Calculated properties

Formula; Symmetry; Method; Calculated bandgap energy [eV]
sodium hexafluorostannate (Na2SnF6); P42/mnm; DFT (r2SCAN); 6.20